Simulation summary

With r2SCAN+rVV10, we obtain for FeIn2Te4 in I-42m a largest spin moment within a sphere of 3.34 μB.
With DFT-r2SCAN, we obtain for La₂MnNi₂ in Immm a volume of 20.9 Å³/atom.
Calculations on Cr₄RhIr₃ in Pmma with DFT-r2SCAN yield a field gradient Vzz (Rh) of 5.36 ×10²¹ V/m² and a field gradient's asymmetry (Rh) of 0.63.
Calculations on SrRhCu in C2/m with DFT-r2SCAN yield a mean Bader charge (Sr) of 1.32 e, a mean Bader charge (Rh) of -1.01 e and a mean Bader charge (Cu) of -0.31 e.
With DFT-r2SCAN, we obtain for ZrAu₅ in C2/m an interband ε2 (0.5 eV) of 40, an interband ε2 (0.75 eV) of 35, an interband ε2 (1 eV) of 29, an interband ε2 (1.25 eV) of 24, an interband ε2 (1.5 eV) of 17 and an interband ε2 (2 eV) of 13.
Calculations on Sr₂Pd₆ZnAs in C2/m with DFT-r2SCAN yield a mean Bader charge (Sr) of 1.44 e, a mean Bader charge (Pd) of -0.50 e, a mean Bader charge (Zn) of 0.21 e and a mean Bader charge (As) of -0.10 e.
Calculations on GaSnCl3 in R-3 with r2SCAN+rVV10 shifted to the HSE06 gap yield a refractive index at 589 nm (across c) of 2.21 and a refractive index at 589 nm (along c) of 2.28.
Calculations on La₂Zn₄In₃Ga in P4̄m2 with DFT-r2SCAN yield an electrons per atom (filled shells, In 5s) of 1.3, a band centre from the Fermi level (filled shells, In 5s) of -5.92 eV, an electrons per atom (filled shells, In 5p) of 2.8, a band centre from the Fermi level (filled shells, In 5p) of -2.52 eV, an electrons per atom (filled shells, Ga 4s) of 1.3 and a band centre from the Fermi level (filled shells, Ga 4s) of -6.16 eV.
With DFT-r2SCAN, we obtain for Y₂Ir₃CuAl₄ in P4̄m2 a states at the Fermi level per eV per atom of its element (Y 4d) of 0.70, a states at the Fermi level per eV per atom of its element (Ir 5d) of 0.52, a states at the Fermi level per eV per atom of its element (Cu 3d) of 0.17 and a states at the Fermi level per eV per atom of its element (Al 3p) of 0.45.
Calculations on Pd7Cu4Ga in P-3m1 with DFT-r2SCAN yield a volume of 13.7 Å³/atom.
With DFT-r2SCAN, we obtain for Sr₉In₄ in I4/m a shear modulus of 7.6 GPa, a Young's modulus of 20.4 GPa, a Poisson ratio of 0.34, a density of 3.97 g/cm³, a hydrostatic bulk modulus of 21.8 GPa and a universal anisotropy index of 5.0.
With DFT-r2SCAN, we obtain for yttrium orthoaluminate in Pmc2₁ a mean electron mass of 1.00 m_e.